missing O atom with 2 F atoms added, near the boundary of monoclinic HfO2(001) on amorphous SiO2, d = 0.2 Å from interface 1 into m-HfO2 by HISS (remark: one site in one model; includes a wider rearrangement of the stack; the same calculation in HSE06 missed its lab check) => Et − EV (0/-2, m-HfO2) 6.03 eV
Ni(iPr-amd)2 adsorbed on Al/Ni-terminated NiAl(110) precovered with 21.9 Ni per nm², 1.64 nm² cell, iPr-amd: N,N'-diisopropylacetamidinate by optB88-vdW//rev-vdW-DF2 (remark: the same calculation in rev-vdW-DF2 missed its lab check on clean surfaces) => ΔE_ads (negative for stable adsorption) -3.94 eV
an adatom of Te on free-standing monolayer 2H-WS2 by rev-vdW-DF2 (remark: such values missed their lab check) => charge-state transition level (0/+) referenced to the VBM -0.25 eV, charge-state transition level (0/+) under the CBM 2.11 eV, ε(+1/0) vs. vacuum -6.18 eV, charge-state transition level (-/0) referenced to the VBM 2.11 eV, charge-state transition level (-/0) under the CBM -0.25 eV, ε(0/-1) vs. vacuum -3.82 eV
Ag (Fm-3m), free-standing 1.32 nm diameter [110] nanowire, 23 atoms per repeat by PBEsol on rescaled r2SCAN geometries => density of states at the Fermi level 0.274 states/(eV atom)
YPdPb intermetallic (P-62m), DFT-r2SCAN optimised crystal structure by r2SCAN+SOC => product of bulk resistivity and electron mean free path for current along a, with constant mean free path 60.5 ×10⁻¹⁶ Ω m², (ρ₀λ)_c, constant mean free path 13.4 ×10⁻¹⁶ Ω m², constant-mean-free-path ρλ (harmonic mean over the three principal axes) 27.9 ×10⁻¹⁶ Ω m²
hcp Co (P6_3/mmc), Va(Co)-mediated Sn(Co) diffusion, path: the lowest for long-range travel by PBEsol (remark: a rival form or path lies close; the same calculation in RPBE missed its lab check) => lowest eigenvalue of the saddle-point elastic dipole tensor relative to the orientation-averaged ground state (positive for lattice expansion) -1.3 eV, ΔP2 (ΔP1 ≤ ΔP2 ≤ ΔP3), principal values of the saddle-point elastic dipole minus the orientation-averaged ground-state dipole, positive = expansive 1.2 eV, highest principal value of the activation elastic dipole tensor (saddle point minus orientation-averaged ground state, positive for expansion) 8.3 eV
an O vacancy near the interface of amorphous Al2O3 on amorphous In3GaZn2O8, 2.6 Å into the amorphous In3GaZn2O8 from interface 1, total charge 0, reaction: the O vacancy + H2 → 2 H on its cations by HISS (remark: one path at one site in one model; the reactants have a lower arrangement; not checked against measurements) => ΔEIS vs. neutral site + H2(g) 1.22 eV
Hf(NEtMe)4 adsorbed on bare Pt(111), coverage 0.60 per nm², intact by vdW-DF2 => shortest bond length between an Hf atom of the adsorbate and an Pt atom of the surface 2.94 Å